Calculated properties

crystal & symmetry & case & method & remark & number of unpaired electrons in the +1 charge state & number of unpaired electrons in the 0 charge state \\
\hline
As2O5 & P212121 & F on O's site, site 4a at 0.1 0.32 0.54 & r2SCAN with HSE06 band edges & further charges may be stable & 0.00 & 1 \\